At the r2SCAN+rVV10 level, a Ta atom occupying a Cd lattice site in ordered Mg<sub>0.75</sub>Cd<sub>0.25</sub>Te (space group #215) (an ordered alloy) (remark: the spin is unsure) shows a μ_Ta in the PAW sphere at defect charge state q = 0 of 1.77 Bohr magnetons.